DFT results

## VNi2Pt2 [C2/c]
r²SCAN results
shortest V–Ni distance: 2.49 Å
shortest Ni–Pt distance: 2.55 Å

## Na2SrCeS4 [P2/m, no. 10]
r²SCAN results
shortest Ce–S distance: 2.69 Å
shortest Na–S distance: 2.87 Å
shortest Sr–S distance: 2.94 Å

## Mg2Pd8Se [Immm, no. 71]
r²SCAN results
shortest Pd–Se distance: 2.41 Å
shortest Mg–Pd distance: 2.71 Å
nearest-neighbour Pd–Pd distance: 2.71 Å

## Cs3Co2F9 [C2/c, no. 15]
r2SCAN+U results
shortest Co–F distance: 1.83 Å
shortest Cs–F distance: 3.07 Å